| formula | space group | system | theory | remark | result |
|---|---|---|---|---|---|
| amorphous mixed oxide of indium, gallium and zinc in the atomic proportions 1:4:1 | - | O atom (bonded to 1 In, 1 Ga and 1 Zn; 2.71 Å from the defect) at interstitial H (charge -1; as H on metal; nearest metals Zn at 1.8 Å, In at 1.9 Å, Ga at 2.9 Å, Zn at 2.9 Å and In at 3.1 Å) | r2SCAN | such values missed their lab check; a learned potential made the glass; usually not the lowest form at this charge | electric quadrupole coupling constant C_Q of the O-17 nucleus 5.03 MHz; asymmetry parameter η of the electric field gradient tensor 0.26 |
| bond-breaking step (CH3)2NNH2* → CH3N(CH2)NH2* + hydrogen adatom on ruthenium (0001) with a preadsorbed CO density of 9.8 nm⁻² | - | supercell area of 1.02 nm² | harmonic transition-state theory on optB88-vdW//rev-vdW-DF2 | the same calculation in rev-vdW-DF2 missed its lab check on clean surfaces' barriers; the layer rearranges into a higher form than its reference, and a lower one may exist; any barrier to entering the layer is left out; may be too fast, as any rise to the separated fragments isn't counted | log10 of the probability of reaction per impinging gas molecule at 300 °C, provided the layer does not block it -0.5 |
| monoclinic hafnium dioxide | - | Zr_Hf-V_O complex, charge -1, spin 1/2, on the O site with 4 Hf at a mean 2.20 Å, about C1 symmetry, nucleus: Hf with 7 O at 2.04 to 2.25 Å, 5.74 Å from the atom with the most spin | r2SCAN on HSE06 geometries | - | Voronoi spin population of the atom 0.009 electrons |
| bare (111)-oriented platinum surface | - | ordered monolayer of the phosphonic acid C18H39O3P (R-PO(OH)2 → RPO3H* + ½ H2, R = octadecyl), 1-molecule cell, 3.75 molecules/nm² | optB88-vdW on rev-vdW-DF2 geometries | not checked against measurements | energy of reaction per attached molecule starting from the unfunctionalised substrate and the gas (negative if downhill) -3.05 eV |
| amorphous SiO2 with 4.1 OH per nm² | - | reaction (O)2Sn(NMe2)2* + H2O → (O)2Sn(NMe2)(OH)* + HNMe2 (co-reactant's ligand exchange; following O-H* + Sn(NMe2)4 → O-Sn(NMe2)3* + HNMe2 and then O-H* + O-Sn(NMe2)3* → (O)2Sn(NMe2)2* + HNMe2; the grafted Sn is bonded to two O of the surface), 1.45 nm² cell | transition-state theory on HSE06-D3(BJ)//r2SCAN+rVV10 with a ωB97M-V cluster correction | r2SCAN+rVV10 missed its lab check on barriers; one patch of a glass that a learned potential made; the products lie above the transition state | decadic logarithm of the unimolecular rate constant (s⁻¹) for reaction of the adsorbed complex at 300 °C 8.1; decadic logarithm of the unimolecular rate constant (s⁻¹) for reaction of the adsorbed complex at 400 °C 8.8 |
| CrF3(01-12) at its fivefold site | - | reaction Cr* + 3 F* + Hhfac(g) → Cr vacancy + CrF2(hfac)(g) + HF(g) at a top Cr atom (originally bonded to 5 F), 1.27 nm² supercell | r2SCAN+rVV10 | this method missed its lab check on which materials etch; includes a rearrangement of the surface | energy change of the overall reaction per etched atom 5.60 eV |
| solid Nb(hmds)(CH2tBu)2(C3H9NSi) (CH2tBu has SMILES CC(C)(C)[CH2-], C3H9NSi has SMILES C[Si](C)(C)[N-2]) | - | molecular crystal, space group P-1, 4 formula units per primitive cell, hypothetical packing copied from the Ta analogue | rev-vdW-DF2 | this method missed its lab check on differences between like compounds; this functional's sublimation energies depend on the pseudopotentials | sublimation energy excluding zero-point and thermal contributions 132.7 kJ/mol; sublimation enthalpy at 298 K from the static energy with a −2RT correction 127.7 kJ/mol; cohesive energy of the crystal relative to unrelaxed molecules 139.4 kJ/mol; molecular relaxation energy (gas-phase minimum minus isolated molecule at its crystal geometry) -6.7 kJ/mol |
| ordered Hf0.5Zr0.5O2 | P21 | Ti_Hf, chemically ordered alloy | r2SCAN with HSE06 band edges | less sure for a partly filled d or f shell; a charge may not be stable; the carriers may be the host's own; the host's gap may be too narrow; this method missed its lab check | (4-/2-) defect level above the top of the valence band 5.55 eV; (4-/2-) defect level below the bottom of the conduction band 0.16 eV |
| the reaction Mo(CH2CHCHCH2)3* → Mo(CH2CHCHCH2)2(CH2CHCCH2)* + H* on Mo(110) precovered with 9.1 CO per nm² | - | 1.75 nm² cell | optB88-vdW//rev-vdW-DF2 | the same calculation in rev-vdW-DF2 missed its lab check on clean surfaces' barriers; the program warned about an electronic state; includes a transfer of charge that depends on the cell, and is probably overstated | forward activation barrier from the adsorbed reactant 1.55 eV |
| cleavage of the Si–Si bond in the Si cluster model Si(SiH3)(OH)2-SiH3 by aqueous HF2⁻ | - | 6 additional explicit water molecules, 1 M etchant, associative mechanism | r2SCAN-D4/SMD//B3LYP-D4 | this method missed its lab check | ΔG‡ at 25 °C (maximum rise in G from the reactants or any prior minimum) 53.3 kJ/mol; base-10 logarithm of the per-bond Eyring rate in s⁻¹ at 25 °C and an etchant concentration of 1 mol L⁻¹ 3.5 |
| cubic diamond (carbon) | - | Be_C-O_C complex, charge 0, atom: O with 3 C at 1.59 to 1.60 Å and 1 Be at 1.68 Å, part of the defect | PBEsol ΔSCF on r2SCAN geometries | such values missed their lab check; one k-point can split like atoms by about 0.3 eV | ΔE_B(O 1s) relative to O_i (q = 0) 2.93 eV |
| C on O's site near the interface of amorphous SiO2 on amorphous InGaZnO4 (model 2) | - | 1.9 Å into the amorphous InGaZnO4 from interface 1 | TASK | one site in one model; one charge is only metastable; the glass itself may hold the carrier; includes a wider rearrangement of the stack; an unsure charge correction; the same calculation in HSE06 missed its lab check | trap energy E_T − E_V for the +6/+4 transition, with respect to the a-InGaZnO4 valence band 2.56 eV |
| aqueous cleavage of the Si-Si bond of SiF-Si at a corner of a ten-atom cage cut from silicon and capped with H, as on a (111) face (a cluster model of silicon) by water (helped by H3PO4) | - | 3 additional explicit water molecules, 1 M etchant, associative mechanism | B3LYP-D4/C-PCM | this method missed its lab check | Gibbs free energy at 25 °C of the upper point relative to the lower point (points taken from the ωB97M-V barrier) 124.9 kJ/mol |
| non-crystalline In-Zn oxide of metal composition In:Zn = 1:2 | - | Zn atom (bonded to 5 O; 3.53 Å from the defect) at an O vacancy (charge 0; the missing O was bonded to 3 In and 2 Zn; nearest metals Zn at 1.6 Å, In at 1.9 Å, In at 2.4 Å, Zn at 2.4 Å and In at 2.7 Å) | HSE06 on r2SCAN geometries | such values missed their lab check; a learned potential made the glass; includes a lasting rearrangement of the glass | QCC C_Q for Zn-67 -7.9 MHz |
| Ti2AlC | P63/mmc | La migration by the vacancy mechanism, on Al's site, paired with a vacancy of Al | optB86b-vdW on r2SCAN geometries | not checked against measurements; activation energies built on it missed their lab check | E_m in the (001) plane 0.62 eV; energy of the highest solute–vacancy exchange transition state above the lowest-energy solute–vacancy pair 0.13 eV |
| perovskite SrZrO3 with 1 Mg for Zr and 2 La for Sr in 8 formula units | - | lowest arrangement found, stress-free, space group P1, pseudocubic axes a ≤ b ≤ c | r2SCAN+rVV10 | not checked against measurements; the cell is polar, so this may be a frozen ferroelectric's response; includes local shifts around the defects | ionic contribution to the polarization based on formal charges 3.9 μC cm⁻² |
| non-crystalline In-Ga oxide of metal composition In:Ga = 1:1 | - | In atom (bonded to 5 O; to 6 O without the defect; 2.69 Å from the defect) at an O vacancy holding one H (charge +1; as H on metal; the missing O was bonded to 3 In and 1 Ga; nearest metals Ga at 1.9 Å, In at 2.3 Å, In at 2.6 Å, In at 2.7 Å and Ga at 3.6 Å) | r2SCAN | not checked against measurements; a learned potential made the glass; without the cell's charged background, about 0.2 eV higher per unit of positive charge; with the core hole its sign may differ | initial-state In 1s core-level shift (CLS) from the mean In binding energy in the defect-free film 0.33 eV; In 1s BE shift (initial state only, same atom, defective minus pristine) 0.12 eV |
| initially bare Rh(111), after adsorbing 4.0 Cl per nm² | - | 0.75 nm² cell | rev-vdW-DF2//r2SCAN+rVV10 | r2SCAN+rVV10 missed its lab check on level shifts; r2SCAN+rVV10's magnetism here may be an artefact | work function 5.22 eV; work function change relative to the unmodified surface -0.23 eV |
| tetragonal ordered AlSb0.5As0.5 | P-4m2 | Li_Al, chemically ordered alloy | r2SCAN+rVV10 with HSE06 band edges | such peaks were too low in GaN | luminescence peak if a centre of charge -2 captures a hole radiatively 0.63 eV |
| rhombohedral perovskite lanthanum aluminum oxide | - | Mg_Al-V_Al complex, most favourable atomic arrangement for each defect charge | DD-r2SCAN | the pair may not be bound; not checked against measurements | (4-/2-) defect level above the top of the valence band 1.89 eV |
| am-In2O3 | - | random O atom, defectless | LAK with a full core hole on r2SCAN geometries | such values missed their lab check; a learned potential made the glass | centroid of the O K-edge X-ray absorption spectrum between 528 and 548 eV, broadened by 1 eV, aligned to the experimental peak of ZnO and averaged over 56 sites 538.22 eV; O K-edge XANES centroid energy (min. of 56 sites, range 528–548 eV, broadening 1 eV, calibrated to the expt. ZnO peak) 537.61 eV; O K-edge absorption centroid (528–548 eV, 1 eV broadening, calibrated to the measured ZnO peak, maximum over 56 sites) 538.63 eV; O K-edge NEXAFS centroid variability between sites (1 SD, n = 56) 0.24 eV; centre of gravity of the oxygen K-edge absorption spectrum over 528–548 eV, with 1 eV broadening and calibration to the measured peak of ZnO, averaged across the 19 sites with 3 In as bonded neighbours 538.22 eV; centre of gravity of the oxygen K-edge absorption spectrum over 528–548 eV, with 1 eV broadening and calibration to the measured peak of ZnO, averaged across the 37 sites with 4 In as bonded neighbours 538.21 eV |
| tetragonal SrTiO3 | I4/mcm | Co on Ti's site, charge 0, spin 1/2, about C1 symmetry, nucleus: O with 1 Co at 1.83 Å, 1 Ti at 2.13 Å and 4 Sr at 2.63 to 2.79 Å, 1.83 Å from the atom with the most spin | PBEsol on HSE06 geometries | some of the distortion may be the host's own | ¹⁷O Fermi contact term -4.38 MHz; uniaxial hyperfine constant b of the oxygen-17 nucleus (A∥ = a + 2b) -17.4 MHz; quadrupolar coupling constant χ of oxygen-17 -6.63 MHz; Voronoi spin population of the atom 0.099 electrons |
| product complex of the gas-phase abstraction TaH3Cp2 + Cl → TaH2Cp2 + HCl | - | spin multiplicity 2 | PW6B95-D3(BJ)//ωB97X-D3(BJ) | not checked against measurements; strong spin-orbit coupling is left out | enthalpy change from the free reactants at 298 K -197.7 kJ/mol |
| interstitial oxygen near the interface between amorphous Al2O3 and monolayer MoS2 | - | 2.1 Å into amorphous Al2O3 from interface 1, bonded to 1 Al + 1 O at charge +2 and to 2 Al + 1 H at charge -2 | HISS | one site in one model; the defect moves or rebonds away from this site; the same calculation in HSE06 missed its lab check | E(0/-2) − E_v, 1L-MoS2 1.28 eV |
| amorphous mixed oxide of indium, gallium and zinc in the atomic proportions 1:2:1 | - | O atom (bonded to 2 Ga and 1 Zn; 3.68 Å from the defect) at an O vacancy holding two H (charge +2; as one H on metal and a hydroxyl; the missing O was bonded to 2 Ga and 1 Zn; nearest metals Ga at 1.6 Å, Zn at 2.7 Å, Ga at 2.8 Å, Ga at 2.8 Å and Ga at 3.1 Å) | r2SCAN | not checked against measurements; a learned potential made the glass; without the cell's charged background, about 0.2 eV higher per unit of positive charge; with the core hole its sign may differ | initial-state O 1s core-level shift (CLS) from the mean O binding energy in the defect-free film 0.00 eV; O 1s BE shift (initial state only, same atom, defective minus pristine) 0.43 eV |
| formation of 2 carbon adatoms from surface-bound C2 on the aluminum/cobalt-terminated (110) facet of CoAl | - | - | optB88-vdW//rev-vdW-DF2 | not checked against measurements; the program warned about an electronic state | reaction energy E_rxn, non-interacting separate adsorbates -0.38 eV |
| single germanium atom on the (100) face of iridium | - | - | transition-state theory on r2SCAN+rVV10 | this method missed its lab check on barriers | k_hop per path along the easiest direction (T = 25 °C) 0.00061 s⁻¹; k_hop per path along the easiest direction (T = 100 °C) 0.93 s⁻¹; k_hop per path along the easiest direction (T = 250 °C) 3900 s⁻¹; k_hop per path along the easiest direction (T = 400 °C) 400000 s⁻¹ |
| BN | F-43m | interstitial H next to interstitial H, charge +1, spin 1/2, about C3v symmetry, nucleus: N with 4 B at 1.51 to 1.58 Å, 2.01 Å from the atom with the most spin, mean of 3 alike | HSE06 | this charge is never the stable one | ¹⁴N isotropic hyperfine coupling constant 5.89 MHz; ¹⁴N anisotropic hyperfine constant b (A∥ = a + 2b) 2.72 MHz; e²Qq/h (¹⁴N) 0.77 MHz; η_Q 0.51; Voronoi spin population of the atom 0.036 electrons; atomic s spin population ρ_s (PAW sphere) 0.002 electrons |
| aqueous Si(OH)F2-F + H2O reaction (Si–F cleavage assisted by HF) | - | 3 additional explicit water molecules, 1 M etchant, associative mechanism | ωB97M-V/C-PCM//B3LYP-D4 | this method missed its lab check | ΔG_RC relative to isolated reactants (T = 25 °C) 26.7 kJ/mol; Gibbs free energy change at 25 °C from the separated reactants to transition state 1 (Si-O bond-forming step) 36.8 kJ/mol |
| alpha-quartz GeO2 | P3121 | B on Ge's site, net spin 1 μB at charge 0 and 0 μB at charge -1 | HISS | - | ΔQ (0/-1) 6.03 amu^½ Å; maximum ionic displacement between the 0 and -1 charge states 0.69 Å |
| amorphous mixed oxide of indium, gallium and zinc in the atomic proportions 5:1:6 | - | O atom (bonded to 1 In and 3 Zn at 1.94 to 2.14 Å), pristine structure from quench run 6 | r2SCAN with semicore states | such values missed their lab check; a learned potential made the glass; the sign means little, as η is near 1 | electric quadrupole coupling constant C_Q of the O-17 nucleus 1.27 MHz |
| HfF4(100) plus one HfF4 unit | - | reaction Hf* + 4 F* + 2 Ga(NMe2)3(g) → HfF2(NMe2)2(g) + 2 GaF(NMe2)2(g) at the added Hf atom (originally bonded to 6 F), 1.52 nm² supercell | rev-vdW-DF2//r2SCAN+rVV10 | r2SCAN+rVV10 missed its lab check on which materials etch | energy change of the overall reaction per etched atom 2.16 eV |